Formula & Symmetry & System & Theory & Remark & Result \\
\hline
W3MoS2Se6 & P3m1 & +1.6% biaxial strain in the (0001) plane & PBE+D3(BJ) & doubtful: the gap is so narrow that the bands may be inverted & hole mass (harmonic mean over directions) 0.969 m_e \\
Ge2N2O & Imm2, No. 44 & - & PBE+U & - & hole mass (harmonic mean over directions) 1.299 m_e \\
LuBiAl2O6 & R3, No. 146 & -2.4% equibiaxial strain in (0001) & GGA-PBE & - & hole mass (harmonic mean over directions) 1.718 m_e; energy relative to the unstrained cell 17.93 meV/atom; mean in-plane stress, positive in tension -11.03 GPa \\
Mg2Zn2TeSe3 & Fmm2 & +1.5% biaxial strain in the (001) plane, other dimensions held & PBE+D3(BJ) & - & hole mass (harmonic mean over directions) 0.349 m_e \\